Simulation summary

- amorphous InGaZnO4, Zn atom (bonded to 5 O at 1.94 to 2.40 Å), defect-free, quenched sample 1: r2SCAN with semicore states (remark: such values missed their lab check; a learned potential made the glass) nuclear quadrupole coupling constant C_Q of ⁶⁷Zn -17.3 MHz